ScNbBi (space group I4/mmm) by PET-OMAD-S (machine-learned potential) → c$_{44}$ 36.60 GPa, ν (Hill average) 0.308, speed of sound (longitudinal, polycrystalline) 4.107 km/s, S-wave velocity of the polycrystalline material 2.163 km/s, Debye temperature Θ$_D$ from the average sound velocity 258.5 K